First-principles data

With DFT-PBE, we obtain for Rh1 Ru5 (space group P3̄m1) a lattice constant a of 2.723 Å, a lattice constant c of 25.80 Å, a density of 12.19 g/cm³, a mean distance to the nearest neighbour of 2.648 Å, a shortest distance from Rh to its first shell of neighbours of 2.698 Å and a longest distance from Rh to its first shell of neighbours of 2.723 Å.
With DFT-PBE, we obtain for Li7TaO6 (space group R3) (+1% biaxial strain in the (0001) plane) a lattice constant a of 5.628 Å, a lattice constant c of 14.61 Å, a density of 4.045 g/cm³, a mean distance to the nearest neighbour of 1.950 Å, a shortest distance from Ta to its first shell of neighbours of 1.999 Å and a longest distance from Ta to its first shell of neighbours of 2.052 Å.